Calculated properties

Li3SrNb4O12 [Im-3], S substituting for O, 1 in 24 / r2SCAN+D3(BJ)-ATM / N(E) within ~0.4 eV of E$_{F}$ 0.166 states/eV per atom
FeYF$_{6}$ [Fm-3m, no. 225], (001) slab, 4.1 Å film / r²SCAN / net spin moment 0.62 μ_B/atom